Formula & Symmetry & Case & Functional & Remark & Result \\
\hline
tetragonal Zr$_3$Ti$_2$Zn & No. 123 & - & r2SCAN & - & K$_0$ 96 GPa \\
triclinic LiCd$_4$Ge$_5$O$_{14}$(OH) & No. 2 & - & r2SCAN & - & CBM effective mass 0.33 mₑ \\
monoclinic MgTa$_5$C$_6$ & No. 12 & - & r2SCAN & - & small-sphere absorption in water over the 400–700 nm range 18 μm²/μm³; small-sphere absorption in water over the 700–1350 nm range 8.6 μm²/μm³ \\
CsRbHg2Cl6 & C2/c & - & r2SCAN+rVV10 & - & avg. Bader charge (Cs) 0.89 e; avg. Bader charge (Rb) 0.88 e; avg. Bader charge (Hg) 0.89 e; avg. Bader charge (Cl) -0.59 e \\
orthorhombic Rb$_3$SI & No. 62 & - & r2SCAN+rVV10 & - & mean atoms-in-molecules (AIM) basin volume for Rb 31.2 Å^3; mean atoms-in-molecules (AIM) basin volume for S 46.9 Å^3; mean atoms-in-molecules (AIM) basin volume for I 62.0 Å^3 \\
tetragonal Pt$_2$AuAl$_2$ & No. 127 & - & r2SCAN & - & interband contribution to ε$_2$ at 3 eV 14; interband contribution to ε$_2$ at 5 eV 6.0 \\
monoclinic PtInTe$_4$ & No. 12 & - & r2SCAN+rVV10 & - & intensity reflection coefficient at 450 nm 55 %; intensity reflection coefficient at 550 nm 59 %; intensity reflection coefficient at 633 nm 58 %; intensity reflection coefficient at 650 nm 58 % \\
rhombohedral Na$_4$ZnAs$_2$ & No. 166 & - & r2SCAN+rVV10 & - & m$_h$ (∥ ab) 1.1 mₑ; effective hole mass along the crystallographic c axis 1.8 mₑ \\
tetragonal FePd$_6$Te & No. 123 & - & r2SCAN & - & DOS at the Fermi level 0.82 per eV per atom \\
TiVRuSn & F-43m & 99Ru Mössbauer spectrum & r2SCAN & - & chemical isomer shift of Ru relative to ruthenium metal -0.42 mm/s; Ru quadrupole coupling constant 0.00 mm/s \\
tetragonal ZrMnGe & No. 129 & - & r2SCAN & - & Ge 4p orbital occupancy per atom 3.3; occupied Ge 4p band center relative to the Fermi level -3.25 eV \\
hexagonal Y$_3$Rh$_9$Zn$_3$Si$_2$ & No. 189 & - & r2SCAN & - & formation enthalpy -0.81 eV/atom \\
monoclinic InTi$_5$S$_8$ & No. 12 & - & r2SCAN & - & distance between the nearest titanium and sulfur atoms 2.39 Å; distance between the nearest indium and sulfur atoms 3.36 Å \\
monoclinic Rb$_2$YGaBr$_6$ & No. 14 & - & r2SCAN+rVV10 shifted to the HSE06 gap & - & n$_∞$ 1.87; ε$_{inf}$ 3.49; RI at 589 nm 1.93; long-wavelength Δn 0.019; birefringence at 589 nm 0.021; V-number 19 \\
orthorhombic Mg$_3$Zn & No. 63 & - & r2SCAN & - & electric field gradient (EFG) V$_{zz}$ at zinc nuclei -3.46 ×10²¹ V/m²; Zn-site field-gradient asymmetry parameter 0.76; magnitude of C$_Q$(Zn) 10.2 MHz; highest zero-field quadrupole resonance frequency of the Zn nuclei 2.81 MHz \\
triclinic RbLuP$_2$S$_6$ & No. 2 & - & r2SCAN & - & magnitude of C$_Q$(Lu) 916 MHz; highest zero-field quadrupole resonance frequency of the Lu nuclei 190 MHz \\
monoclinic C$_6$H$_2$N$_3$O$_7$Tl & No. 14 & - & r2SCAN+rVV10 shifted to the HSE06 gap & - & n$_∞$ 2.05; ε$_{inf}$ 4.22; RI at 589 nm 2.25; long-wavelength Δn 0.525; birefringence at 589 nm 0.708; V-number 4.8 \\
TlBa2Cu2CmO7 & Pmm2 & - & r2SCAN shifted to the HSE06 gap & - & refractive index n$_a$ at 589 nm 2.80; index of refraction along b at a wavelength of 589 nm 2.34; index of refraction for c-polarized light (589 nm) 2.81 \\
orthorhombic FeI$_2$Cl$_2$ & No. 65 & - & HSE06 & - & max abs(m) in Fe atomic spheres 3.88 Bohr magnetons; max abs(m) in Cl atomic spheres 0.17 Bohr magnetons \\
orthorhombic Cs$_4$ICl$_3$ & No. 65 & - & r2SCAN+rVV10 & - & ΔE(VB1–VB2) 0.09 eV \\
orthorhombic HfTi$_6$Nb & No. 38 & - & r2SCAN & - & largest magnetic moment from the spin density integrated over an atomic sphere 0.71 Bohr magnetons \\
orthorhombic La$_2$GaSi$_2$ & No. 71 & - & r2SCAN & metallic, and in good metals electrons carry most of the heat & Wiedemann–Franz electronic thermal conductivity at 300 K 11 W/m-K; ratio of bulk modulus to shear modulus 1.70; v$_l$ 4.58 km/s; shear wave velocity 2.63 km/s; v$_m$ 2.92 km/s; θ$_D$ 302 K; minimal lattice thermal conductivity (k$_{min}$) 0.66 W/m-K \\
tetragonal Pd$_7$InAs$_2$ & No. 139 & - & r2SCAN & - & interband contribution to ε$_2$ at 0.5 eV 49; interband contribution to ε$_2$ at 0.75 eV 38; interband contribution to ε$_2$ at 1 eV 41; interband contribution to ε$_2$ at 1.25 eV 44; interband contribution to ε$_2$ at 1.5 eV 29; interband contribution to ε$_2$ at 2 eV 18 \\
triclinic C$_{18}$H$_{14}$AuCl$_2$PSe & No. 2 & - & r2SCAN+rVV10 & - & distance between the nearest carbon and hydrogen atoms 1.08 Å; first-neighbor distance r(C–C) 1.39 Å; distance between the nearest carbon and phosphorus atoms 1.78 Å; distance between the nearest gold and carbon atoms 2.04 Å; distance between the nearest phosphorus and selenium atoms 2.19 Å; distance between the nearest gold and chlorine atoms 2.35 Å \\
rhombohedral Sc$_4$ZnGaAl$_2$ & No. 166 & - & r2SCAN & - & Ga 4p orbital occupancy per atom 2.5; occupied Ga 4p band center relative to the Fermi level -2.69 eV; Al 3p orbital occupancy per atom 2.6; occupied Al 3p band center relative to the Fermi level -2.38 eV \\
triclinic AuSeO$_3$ & No. 2 & - & r2SCAN+rVV10 & - & electric field gradient (EFG) V$_{zz}$ at selenium nuclei -36.3 ×10²¹ V/m²; Se-site field-gradient asymmetry parameter 0.10 \\
rhombohedral LaMgCu$_{17}$ & No. 160 & - & r2SCAN & - & avg. Bader charge (La) 1.51 e; avg. Bader charge (Mg) 1.61 e; avg. Bader charge (Cu) -0.18 e \\
triclinic KYb(SO$_4$)$_2$ & No. 2 & - & HSE06 & - & calculated minimum vertical gap between the valence and conduction bands 4.07 eV \\
orthorhombic RbSnH$_3$ & No. 62 & - & r2SCAN shifted to the HSE06 gap & - & refractive index n$_a$ at 589 nm 2.07; index of refraction along b at a wavelength of 589 nm 2.21; index of refraction for c-polarized light (589 nm) 2.06 \\
Sc2NiRu & P4/mmm & - & r2SCAN & - & volume 15.9 Å³/atom \\
MnF5 & Pbcm & - & r2SCAN+U+rVV10 & - & formation enthalpy -1.97 eV/atom \\
hexagonal CeRh$_3$B$_2$ & No. 191 & - & r2SCAN & - & Ce 5d orbital occupancy per atom 2.3; occupied Ce 5d band center relative to the Fermi level -2.85 eV; Ce 4f orbital occupancy per atom 1.1; occupied Ce 4f band center relative to the Fermi level -0.77 eV; Rh 4d orbital occupancy per atom 8.1; occupied Rh 4d band center relative to the Fermi level -3.39 eV \\